First-principles data

LDA predicts that trigonal Sc₄SnS₇ (space group P3̄m1) has a m_h* (harmonic average over directions) of 0.967 m_e, a G_VRH of 25.97 GPa, a VRH Young's modulus of 66.06 GPa, a C11 of 119.3 GPa and a C12 of 34.54 GPa.
SCAN gives cubic Cs₂SCl₆ (space group Fm3̄m) a m_h* (harmonic average over directions) of 2.605 m_e.